zinc-blende InP in F-43m, Be on In's site next to P on In's site, charge +1 / DFT (r2SCAN) / q_Bader(In) for one atom 6.2 Å from the defect center 0.82 e